| Crystal | Space group | Case | Method | Remark | Result |
|---|---|---|---|---|---|
| Ge(001)-(2×1) surface covered with adsorbed hydrogen | - | band of the antisymmetric stretch of H bonded to two Ge (one mode per cell) at the reacting site after the step H* + H* → H2(g) (with both atoms from the first of two neighbouring top atoms that aren't dimerised (GeH-H and GeH-H); each site atom also has an outer H), 2.6 nm² per periodic cell | r2SCAN+rVV10 | the product may have lower forms | harmonic normal-mode frequency 1579 1/cm; harmonic vibrational frequency upon H-to-D isotopic substitution 1120 1/cm |
| isolated slab with 5 metal-atom layers built from bulk ferroelectric Pca21 Hf0.5Zr0.5O2 in the (111) orientation | - | P ∥ c, alternating Hf/Zr planes, 1 H2O(ads)/45 Å² on each face | r2SCAN+rVV10 | not checked against measurements | deviation of the cation interplanar spacing d_1,2 from its bulk value (planes indexed from the surface with positive polarization charge) -1.4 %; deviation of the cation interplanar spacing d_2,3 from its bulk value (planes indexed from the surface with positive polarization charge) 0.8 %; deviation of the cation interplanar spacing d_3,4 from its bulk value (planes indexed from the surface with positive polarization charge) 0.9 %; deviation of the cation interplanar spacing d_4,5 from its bulk value (planes indexed from the surface with positive polarization charge) 0.4 % |
| the reaction 5 Nb(CH3O)5(g) + 3 SiHCl3(g) → Nb5Si3(s) + 25 CO(g) + 69/2 H2(g) + 9 HCl(g) | - | - | optB88-vdW//rev-vdW-DF2 | this method missed its lab check, putting depositions too far uphill | reaction energy without zero-point or thermal corrections 57.85 eV; ΔG_rxn (200 °C, each gas at 1 bar) 10.79 eV; ΔG_rxn (300 °C, each gas at 1 bar) 2.93 eV; ΔG_rxn (400 °C, each gas at 1 bar) -4.98 eV |
| reaction Ti(CH3)2Cp2* → Ti(cyclo[CCHCHCHCH])(CH3)2(Cp)* + H* on Si-terminated TiSi(210) (axes b < c < a) | - | - | rev-vdW-DF2 | this method puts whole depositions too far uphill | reaction energy E_rxn, non-interacting separate adsorbates -0.54 eV |
| clean Ru(0001) surface | - | surface Ru atom (bonded to H and 9 Ru, and to C of the adsorbate; level with the adsorbate-free surface's top heavy atom) beside intact adsorbed Ru(EtCp)2, 0.99 nm⁻² coverage | r2SCAN on r2SCAN+rVV10 geometries | at best metastable, as a reacted form is lower | initial-state Bader charge of Ru (no core hole) -0.01 e; Q_Bader of Ru (final state, incl. core-hole charge) -0.28 e |
| gas-phase dissociative electron attachment e⁻ + Si(iPr)4 → Si(iPr)3⁻ + iPr | - | - | PBE0-D3(BJ)//ωB97X-D3(BJ) | not checked against measurements | reaction threshold energy from thermochemistry at 0 K 2.36 eV |
| BaSi2 | P6/mmm | r2SCAN structure | r2SCAN + Boltzmann transport with a constant relaxation time | this method missed its lab check on Hall coefficients for a constant mean free path; the lattice has imaginary phonons at 295 K in one or more functionals; so anisotropic that a polycrystal's value can lie far from the mean | weak-field ordinary Hall coefficient at 295 K with the magnetic field along the a axis -0.980 ×10⁻¹⁰ m³/C; initial slope dρ_H/dB of the ordinary Hall resistivity at 295 K for B ∥ c (negative if electron-like) -0.884 ×10⁻¹⁰ m³/C; ordinary Hall coefficient R0 in the weak-field limit at 295 K, averaged over directions (negative for electron-like carriers) -0.948 ×10⁻¹⁰ m³/C |
| CuAu-type InGaAs2 | - | arsenic antisite on the indium site (AsIn), ordered alloy, lowest-energy configuration for each charge state | DD-r2SCAN | not checked against measurements | relaxation volume at charge +2, Fermi level at the top of the valence band -2.1 Å³; relaxation volume ΔV_rel of the +2 charge state, Fermi energy at the conduction band edge 29.8 Å³; strain derivative of the defect formation energy, dE_f/dε, for biaxial tension in the (001) plane, q = +2, EF at the VBM -78 meV/%; dE_f/dε under uniaxial stress ∥ [100] (tetragonal setting, tensile ε > 0, charge state +2, EF = E_VBM) -38 meV/% |
| α-Al2O3(0001) (initially bare) after replacement of 2.9 O/nm² with 2 F per O | - | 1.37 nm² slab cell | RPBE//r2SCAN+rVV10 | - | vacuum level offset between the modified and unmodified surfaces (modified minus unmodified), referenced to the bulk-like region of the slab 0.90 eV |
| α-Si3N4 | P31c | Sb on Si's site, on the 6c site with 4 N neighbours at a mean 1.74 Å | r2SCAN with HSE06 band edges | the carriers may be the host's own; a charge may not be stable; a further charge may be stable; this method missed its lab check | lowest stable charge state q -3 e |
| polar orthorhombic (space group No. 29) HfO2 co-substituted with Y (12.5% of cation sites) and Si (6.25% of cation sites) plus compensating O-site vacancies (3.12% of O sites) | - | stress-free, one Hf26Y4Si2O62 SQS, monodomain, 1 = long axis, 3 = polarization direction with fluorite as the nonpolar reference | DFT-LDA | not checked against measurements | 31 component of the piezoelectric strain tensor d -3.7 pm/V; 32 component of the piezoelectric strain tensor d -2.2 pm/V; 15 component of the piezoelectric strain tensor d 0.2 pm/V; 24 component of the piezoelectric strain tensor d 11.1 pm/V |
| reaction SiOH* → OH* + Si* on Mo/Si-terminated tetragonal MoSi2(110) | - | - | optB88-vdW//rev-vdW-DF2 | not checked against measurements | reaction energy E_rxn, non-interacting separate adsorbates -0.04 eV |
| CaCu5-type SrCu5 | - | J ⟂ [-12-10] within the (10-11) surface plane, single crystal, Fuchs-Sondheimer-type diffuse surfaces with p = 0 | r2SCAN + a Boltzmann size-effect model | not checked against measurements; its bulk resistivity comes from a calculation that missed its lab check | ρ(295 K) of a square wire, w = h = 5 nm 38.5 uOhm cm; ρ(295 K) of a square wire, w = h = 10 nm 24.4 uOhm cm; ρ(295 K) of a square wire, w = h = 20 nm 17.3 uOhm cm |
| one added water molecule (whole or as two hydroxyls) in amorphous In-Zn oxide (In:Zn = 1:5) | - | Fermi level at the conduction band minimum, against water vapour | DD-PBE0 | a learned potential made the glass; not checked against measurements, and a related check on crystals missed; without dispersion | standard deviation over sites beside voids of the formation energy (charge 0, as two hydroxyls) 0.59 eV; standard deviation over sites beside voids of the formation energy (charge 0, as a whole molecule) 0.64 eV |
| cubic SrTiO3 | Pm-3m, cubic | cobalt interstitial defect (Co_i), chemical potentials referenced to the elemental phases | rev-vdW-DF2 with HSE06 band edges | a lower state may be missing; not checked against measurements | ΔHf (EF = E_VBM + Eg/2) 1.99 eV; preferred defect charge q with the electron chemical potential at mid-gap 2 e |
| orthorhombic Sc3P | Pnma, orthorhombic | - | optB88-vdW//rev-vdW-DF2 | not checked against measurements | E_f (from solid Sc and black phosphorus) -0.85 eV/atom |
| amorphous indium gallium zinc oxide with an atomic ratio of In:Ga:Zn = 3:1:2 | - | H atom (neighbours In at 1.74 Å (which has 4 O); nearest O at 2.37 and 2.60 Å) at interstitial H (charge -1; as H on metal; nearest metals In at 1.7 Å, Zn at 2.4 Å, Zn at 2.4 Å, Zn at 2.5 Å and In at 2.8 Å) | DFT (r2SCAN) | such values missed their lab check, which had only other elements; a learned potential made the glass; usually not the lowest form at this charge | ²H NMR quadrupolar coupling parameter C_Q 0.058 MHz; electric field gradient asymmetry parameter 0.10 |
| the reaction CH3N(CH3)CHC(CH2)O* → CH3N(CH2)CHC(CH2)O* + H* on Ni-terminated δ-Ni2Si(100) (axes b < a < c) | - | - | rev-vdW-DF2 | - | dTS(C-H), breaking bond 1.64 Å; absolute value of the transition-state imaginary frequency, frozen slab 844 1/cm; net Bader charge of the adsorbate at the transition state -0.83 e; E_ZPE(TS) − E_ZPE(IS) -0.16 eV |
| the gas-phase addition MoO2F2 + CH3OH → MoO(CH3O)(OH)F2 | - | - | ωB97X-D3(BJ) | - | S(products) − S(reactants) at 298 K and 1 bar -154.6 J/(mol K); zero-point energy difference (products minus reactants) 4.5 kJ mol⁻¹ |
| reaction Co(iPr-amd)2* → Co(iPr-amd)* + iPr-amd* on Co(0001) | - | iPr-amd: N,N'-diisopropylacetamidinate | optB88-vdW//rev-vdW-DF2 | the same calculation in rev-vdW-DF2 missed its lab check; DFT didn't follow the whole path | transition-state energy relative to the adsorbed reactant 0.79 eV; saddle-point energy with respect to the gaseous reactant -2.44 eV |
| gas-phase dissociation Al(OEt)3⁺ → Al(OEt)2 + OEt⁺ (rearranged) | - | - | ωB97M-V//ωB97X-D3(BJ) | not checked against measurements | dissociation energy at 0 K 1.91 eV |
| ZnCl2 in its bulk form | Pna21 | etch reaction ZnCl2(s) + 2 CH4(g) → Zn(CH3)2(g) + 2 HCl(g) | r2SCAN+rVV10 | - | energy change of the overall reaction per etched atom 4.73 eV |
| hydrogen-passivated silicon (110) surface outside the reaction site | - | reaction GeH3* + H* → GeH2* + H2(g) (elimination from an adsorbed fragment; the group's H leaves with the other site's H) at two bonded surface atoms (Ge-GeH3 and Ge-H), in-plane supercell area 1.25 nm² | transition-state theory on HSE06-D3(BJ)//r2SCAN+rVV10 | not checked against measurements; may be too high, as the path was followed without spin | log10 of k in 1/s for the activated step at a temperature of 400 °C -1.5; log10 of k in 1/s for the activated step at a temperature of 600 °C 1.9; log10 of k in 1/s for the activated step at a temperature of 800 °C 4.0; log10 of k in 1/s for the activated step at a temperature of 1000 °C 5.5 |
| reaction of adsorbed SiH4 with adsorbed Cl to give adsorbed SiH3 and HCl on silicon-terminated IrSi(011) (lattice constants b < a < c) | - | - | rev-vdW-DF2 | not checked against measurements | reaction energy E_rxn, non-interacting separate adsorbates -0.16 eV |